Formula & Space group & Case & Theory & Bond length N-Sc (at the defect) [Å] & Net spin moment [μB] \\
\hline
MgO & Fm-3m & N on O's site next to Sc on Mg's site, charge 0, C4v symmetry & r2SCAN & 1.998 & 0 \\